aqueous [Ce(OH)3(H2O)4]⁺, pentagonal bipyramidal, singlet by B3LYP-D4/C-PCM with 12 explicit outer waters => ⟨r(Ce–O$_{OH}$)⟩ 2.182 Å, average Ce–OH₂ bond length 2.547 Å, mean count of donated hydrogen bonds to outer-sphere water 10, ⟨n$_{HB}$⟩ accepted from outer-shell waters 5